Simulation summary

PBEsol on HSE06 geometries predicts that F on O's site next to Sr on Hf's site in HfZrO4 (Pc) (polar orthorhombic phase, Hf and Zr in alternate (001) planes, charge 0, spin 1/2, on the O site with 2 Hf and 1 Zr at a mean 2.11 Å, about C1 symmetry, nucleus: Zr with 7 O at 2.06 to 2.21 Å, 3.18 Å from the atom with the most spin) (remark: this charge is never the stable one; the defect's images may have set the spin's place) has a ⁹¹Zr nuclear quadrupole coupling constant (NQCC) of 18.9 MHz and an integrated spin magnetization in the atom's Voronoi volume of -0.005 electrons.

PBEsol on HSE06 geometries predicts that Si on the Zr site paired with Cl on the O site (Si_Zr–Cl_O) in monoclinic zirconium dioxide (charge 0, spin 1/2, on the O site with 3 Zr at a mean 2.09 Å, about C1 symmetry, nucleus: Zr with 6 O at 2.11 to 2.30 Å and 1 Cl at 2.54 Å, with the most spin) (remark: not checked against measurements; this charge is never the stable one) has a ⁹¹Zr nuclear quadrupole coupling constant (NQCC) of -22.2 MHz.